Computed values

* gas-phase dissociation Rh(acac)⁻ → Rh⁻ + acac, acac: acetylacetonato: ωB97M-V//ωB97X-D3(BJ) (remark: not checked against measurements; a ground state's spin is unsure; spin-contaminated; an atom's spin-orbit lowering may be too small) ΔE_diss(0 K) 2.99 eV
* gas-phase dissociation TiMeCl⁺ → TiCl⁺ + CH3: ωB97M-V//ωB97X-D3(BJ) (remark: not checked against measurements) ΔE_diss(0 K) 2.31 eV
* the gas-phase dissociation AsCl2(OEt)⁻ → AsCl(OEt) + Cl⁻: ωB97M-V//ωB97X-D3(BJ) (remark: not checked against measurements) ΔE_diss(0 K) 1.16 eV
* gas-phase dissociation Ti(OiPr)4⁻ → Ti(OiPr)3 + OiPr⁻: ωB97M-V//ωB97X-D3(BJ) (remark: not checked against measurements) ΔE_diss(0 K) 2.91 eV